Q: What does PBE give for the (0001) surface plane of rhombohedral indium gallium oxide (InGaO₃) (space group R3̄) (film 4.7 angstroms in thickness) (remark: doubtful: it includes the strain energy of another functional's geometry)?
A: The E_surf is 1.19 J/m2.

Task: estimate the PBE result for the (110) surface of zinc-blende AlP (space group F-43m) (15.6 Å film).
Answer: E_surf 0.90 J/m2

Q: What does PBE+D3 give for a rhombohedral Pb₂CGe(112̄0) slab (space group R3m) (film 6.1 angstroms in thickness) (remark: doubtful: it includes the strain energy of another functional's geometry)?
A: The E_surf is -0.05 J/m2.

Task: estimate the PBEsol result for a tetragonal ordered Hf₀.₅Ti₀.₅C(110) slab (space group P4/mmm) (film 6.7 angstroms in thickness).
Answer: E_surf 1.87 J/m2